Simulation summary

Formula & Space group & Case & Method & Near-Fermi-level density of states (DOS, window half-width ≈ 0.4 eV) [states/eV per atom] \\
\hline
Sr$_3$Zn$_8$Ga$_3$ & P-1 & neutral vacant zinc site (Va$_{\mathrm{Zn}}$) (8-fold site), 28-atom supercell & r²SCAN+rVV10 & 0.401 \\